Computed values

When trigonal La2YScO6 (space group P3m1) is calculated with vdW-DF, the conduction-band effective mass is 1.43 m0.